Crystal; Symmetry; Method; Result
Pa2N2S; P-3m1; r²SCAN; sizes of spin moments (with spin-orbit coupling, Pa) 0.18 μB
triclinic C36H34N2NiO6; P-1, triclinic; r2SCAN+rVV10; "hole mass (at 4° from a) 5.3 m_e; hole mass (at 18° from the normal to the ab plane) 24 m_e"
HfTi2Rh5; Pbam; r²SCAN; volume 15.0 Å³ per atom
hexagonal Ca3CuAl3Ge2; P-62m, hexagonal; r²SCAN; "unscreened plasma energy of free electrons 2.74 eV; lowest plasmon 14.05 eV; sunlight absorbed by an opaque piece 44 %; daylight through a 10 nm film 19 %; width of hyperbolic range 0.00 eV; mean interband ε2 from 800 to 2500 nm 26"
Sr2La2CoFeO8; Pm; r2SCAN+U; density 6.18 g/cm³
monoclinic Y2FeGe2; C2/m, monoclinic; r²SCAN; "states at the Fermi level per eV per atom of its element (Y 4d) 0.58; states at the Fermi level per eV per atom of its element (Fe 3d) 0.79; states at the Fermi level per eV per atom of its element (Ge 4s) 0.012; states at the Fermi level per eV per atom of its element (Ge 4p) 0.14"
Ti6AlBi; Amm2; r²SCAN; density 6.11 g/cm³
monoclinic Mg2CrO4; C2/c, monoclinic; r2SCAN+U; bulk modulus 164 GPa
orthorhombic CuCdPu2O8; Cmmm, orthorhombic; HSE; theoretical band gap 2.21 eV
orthorhombic La7Rh2Ge2; Imm2, orthorhombic; r²SCAN; theoretical band gap 0.00 eV
rhombohedral Sr2IrAl; R3m, rhombohedral; r2SCAN+rVV10; mean interband ε2 from 800 to 2500 nm 23
monoclinic La2AgGa2; C2/m, monoclinic; r²SCAN; "reflectance (450 nm) 52 %; reflectance (550 nm) 54 %; reflectance (633 nm) 54 %; reflectance (650 nm) 54 %"
BaPd2InAl; P4/nmm; r²SCAN; "reflectance (450 nm) 49 %; reflectance (550 nm) 70 %; reflectance (633 nm) 71 %; reflectance (650 nm) 71 %"
In3Ga2Sn3; Immm; r²SCAN; "interband ε2 (0.5 eV) 211; interband ε2 (0.75 eV) 95; interband ε2 (1 eV) 56; interband ε2 (1.25 eV) 43; interband ε2 (1.5 eV) 36; interband ε2 (2 eV) 23"
cubic LaNiSi; P213, cubic; r²SCAN; "plasma frequency 2.15 eV; rms Fermi velocity 1.96 ×10⁵ m/s; resistivity times mean free path 23.6 ×10⁻¹⁶ Ω m²"
orthorhombic Ba2PdAg3; Fmmm, orthorhombic; r²SCAN; "reflectance (450 nm) 42 %; reflectance (550 nm) 50 %; reflectance (633 nm) 51 %; reflectance (650 nm) 51 %"